Simulation summary

Compound	System	Functional	Remark	Ground-state Bader charge of C [e]	Bader charge of C with the core hole (hole charge included) [e]	ΔN_Bader of the adsorbate (core-hole state minus ground state, overestimates charge transfer)	Range (max − min) of C 1s shifts over like atoms in the initial-state approximation [eV]
hydroxylated α-cristobalite SiO2(101) (single silanols, 4.9 OH/nm²)	C atom (in C12H34HfN4; bonded to 3 H and N; C-N 1.48 Å; one of 3 alike) of reacted Hf(NEtMe)4 (turned into C12H34HfN4 (with H2 from the slab, on O)), coverage 0.61 × 10¹⁴ cm⁻²	r2SCAN on r2SCAN+rVV10 geometries	other products may be lower	0.40	-0.79	0.07	0.30